Computed values

compound, system, theory, remark, thermochemical threshold at 0 K [eV]
gas-phase DEA channel C6F12O + e⁻ → CF3CFC(O)CF2CF3 + CF3⁻, parent molecule: perfluoro(2-methyl-3-pentanone), ωB97M-V//ωB97X-D3(BJ), not checked against measurements, 1.59
the gas-phase dissociative ionization e⁻ + Ni(PF3)3 → Ni(PF3)2⁺ + PF3 + 2 e⁻, -, r²SCAN-D4//ωB97X-D3(BJ), not checked against measurements; the double hybrid and the other functionals disagree, 9.62
fragmentation of an isolated WF3(OH) molecule into WF3⁻ and OH upon electron attachment, -, CCSD(T)//ωB97X-D3(BJ), not checked against measurements, 3.29
the gas-phase dissociative electron attachment e⁻ + GeH(NMe2)2 → GeH(NMe2) + NMe2⁻, -, ωB97M-V//ωB97X-D3(BJ), not checked against measurements, 0.73
loss of Cl⁻ from SiOCl on gas-phase electron attachment to leave neutral SiO, -, B2GP-PLYP-D3(BJ)//ωB97X-D3(BJ), not checked against measurements, -1.68
the gas-phase dissociative ionization e⁻ + MoCl2(NCMe) → MoCl2 + MeCN⁺ + 2 e⁻, NCMe: acetonitrile, ωB97M-V//ωB97X-D3(BJ), "not checked against measurements; unsure, as CCSD(T) disagrees", 13.44
the gas-phase dissociative ionization e⁻ + ReO3Br → ReO3⁺ + Br + 2 e⁻, -, ωB97M-V//ωB97X-D3(BJ), not checked against measurements, 14.15
gas-phase dissociative ionization e⁻ + Ta(NEt)I3 → TaI3 + NEt⁺ (rearranged) + 2 e⁻, -, PBE0-D3(BJ)//ωB97X-D3(BJ), not checked against measurements; a ground state's spin is unsure, 13.06
gas-phase dissociative electron attachment e⁻ + EtPO3H2 → CH2P(O)(OH)2 + CH3⁻, parent molecule: ethylphosphonic acid, ωB97M-V//ωB97X-D3(BJ), not checked against measurements, 3.83
gas-phase dissociative electron attachment e⁻ + Hf(NMe2)(OH) → Hf(OH) + NMe2⁻, -, PBE0-D3(BJ)//ωB97X-D3(BJ), not checked against measurements, 3.41
gas-phase dissociative ionization e⁻ + CH2NMe2 → MeN=CH2 + CH3⁺ + 2 e⁻, parent molecule: dimethylaminomethyl radical, B2GP-PLYP-D3(BJ)//ωB97X-D3(BJ), not checked against measurements, 10.58
gas-phase dissociative ionization e⁻ + GaPhCl2 → GaCl2⁺ + Ph + 2 e⁻, -, ωB97M-V//ωB97X-D3(BJ), not checked against measurements, 11.80
PbS⁻ formation by electron attachment to gas-phase PbS2 with loss of a neutral sulfur atom, -, PBE0-D3(BJ)//ωB97X-D3(BJ), not checked against measurements, 0.73
the gas-phase ion-pair formation e⁻ + AsO(OH)2 → AsO(OH)⁺ + OH⁻ + e⁻, -, r²SCAN-D4//ωB97X-D3(BJ), not checked against measurements, 10.49
the gas-phase dissociative ionization e⁻ + SbCl2Br → SbCl2⁺ + Br + 2 e⁻, -, ωB97M-V//ωB97X-D3(BJ), not checked against measurements, 11.02
gas-phase dissociative electron attachment e⁻ + NMe2 → MeN=CH2 + H⁻, parent molecule: dimethylaminyl radical, B2GP-PLYP-D3(BJ)//ωB97X-D3(BJ), not checked against measurements, 0.89
the gas-phase dissociative electron attachment e⁻ + Ga(NCO)2 → Ga(NCO) + NCO⁻, -, CCSD(T)//ωB97X-D3(BJ), not checked against measurements, -1.54
gas-phase ion-pair dissociation e⁻ + PtOF2 → PtOF⁺ + F⁻ + e⁻, -, ωB97M-V//ωB97X-D3(BJ), not checked against measurements, 10.19
gas-phase electron-impact dissociative ionization SiCl3(NSi2H6) + e⁻ → Cl⁺ + SiCl2(NSi2H6) + 2e⁻, -, B2GP-PLYP-D3(BJ)//ωB97X-D3(BJ), not checked against measurements, 17.60
the gas-phase ion-pair formation e⁻ + SiF2(SMe) → SiF(SMe)⁺ + F⁻ + e⁻, -, B2GP-PLYP-D3(BJ)//ωB97X-D3(BJ), not checked against measurements, 10.19
gas-phase ion-pair formation e⁻ + AlMe(OiPr) → AlMe⁺ + OiPr⁻ + e⁻, -, B2GP-PLYP-D3(BJ)//ωB97X-D3(BJ), not checked against measurements, 9.41
gas-phase dissociative ionization e⁻ + RuMeF3 → RuMeF2⁺ + F + 2 e⁻, -, PBE0-D3(BJ)//ωB97X-D3(BJ), not checked against measurements; a ground state's spin is unsure, 12.75
the gas-phase dissociative ionization e⁻ + CuCl(py) → Cu(py)⁺ + Cl + 2 e⁻, py: pyridine, B2GP-PLYP-D3(BJ)//ωB97X-D3(BJ), not checked against measurements, 10.44
formation of the As(NCO)2⁺/NCO⁻ ion pair in electron collisions with free As(NCO)3 molecules, -, B2GP-PLYP-D3(BJ)//ωB97X-D3(BJ), not checked against measurements, 7.82